Simulation summary

When the (001) surface of ScWC2 (space group Pnma) is calculated with r²SCAN, the surface energy per unit area is 2.4 J/m². When a (001) slab of Pt8CuAg15 (space group Cm) is calculated with r²SCAN+rVV10, the surface energy per unit area is 1.4 J/m². When CaScMg7Sn (space group P4/mmm) is calculated with r²SCAN, harmonic, the min ω_opt(Γ) (r2SCAN, < 0 if imaginary) is 31 1/cm, the r2SCAN frequency of the highest-lying Γ phonon before the LO-TO correction is 249 1/cm, the r2SCAN frequency of the softest cell-doubling mode (imaginary shown as negative) is 19 1/cm, the r2SCAN most negative phonon frequency (0 if no imaginary modes) is 0 1/cm, the r²SCAN maximum phonon frequency ω_max is 257 1/cm and the avg. phonon freq. (DFT, r2SCAN) is 161 1/cm. When Sr2NCl (space group R-3m) is calculated with r²SCAN+rVV10, the shear elastic modulus is 34 GPa and the Young's modulus (Y) is 86 GPa. When Sc3O4F (space group C2/m) is calculated with r²SCAN, the formation energy per atom is -3.9 eV atom⁻¹. When Y2ThSiON4 (space group Cmc2_1) is calculated with r²SCAN, the shear elastic modulus is 52 GPa and the Young's modulus (Y) is 132 GPa. When Ca2Al2Ge2Te (space group R-3m) is calculated with r²SCAN, the formation energy per atom is -0.8 eV atom⁻¹. When AgHgVO4 (space group Pnma) is calculated with r²SCAN (remark: with spin-orbit coupling), the energy above the convex hull of competing phases is 22 meV/atom. We ran r²SCAN on NiWN2 (space group P63/mmc) and found that its maximum local magnetic moment is 1.50 μB, its volume magnetization μ_0M is 0.00 T, its unsigned degree of spin polarisation at E_F is 0.00 % and its energy change from FM to the most stable non-FM ordering is -33 meV per magnetic atom. We ran r²SCAN on a (11-1) slab of SrLa2IrO6 (space group P2_1/c) and found that its surface energy per unit area is 1.1 J/m². When Sr24W8PN31 (space group Cm) is calculated with r²SCANh, the computed band gap with SOC is 3.01 eV, the mass density is 5.32 g/cc and the energy above the convex hull of competing phases is 60 meV/atom. We ran r²SCAN on a (111) slab of V5B6 (space group Cmmm) and found that its E_vac − E_F is 4.7 eV. We ran r²SCAN on Cd2Pt3S8 (space group R-3m) and found that its formation energy per atom is -0.4 eV atom⁻¹. We ran r²SCAN on V3B7 (space group R-3m) (spin-paired calculation) and found that its formation energy per atom is -0.7 eV atom⁻¹. When iridium diarsenide (IrAs2) (space group Fdd2) is calculated with r²SCAN, the mass density is 10.69 g/cc, the energy above the convex hull of competing phases is 25 meV/atom and the cohesive energy is 4.80 eV atom⁻¹. In the lab, IrAs2 (arsenopyrite, P21/c) shows a density of 10.83 g/cm³ (298 K). We ran r²SCANh on BaSrCeO4 (space group Pnma) and found that its cell volume per atom is 17 Å³/atom. When Al3CrO6 (space group R3) is calculated with r²SCAN, the formation energy per atom is -3.1 eV atom⁻¹. When Y3Al3Ti2O12 (space group Ia-3d) is calculated with HSE06, the computed VBM–CBM gap is 2.6 eV. When V5O9 (space group C2/c) is calculated with r²SCAN, the compression modulus is 121 GPa. When ScHf2Ti6N9 (space group R-3) is calculated with r²SCAN, the net spin moment is 0.0 Bohr magnetons per atom. We ran r²SCAN+rVV10 on CdTe2 (space group Pa-3) and found that its compression modulus is 47 GPa. We ran r²SCAN on Li4Sr3Si2N6 (space group C2/m) and found that its formation energy per atom is -1.1 eV atom⁻¹. We ran r²SCAN on MgRhO3 (space group R-3) and found that its net spin moment is 0.2 Bohr magnetons per atom. We ran r²SCAN+rVV10 on HgInP2 (space group I-42m) and found that its cell volume per atom is 26 Å³/atom.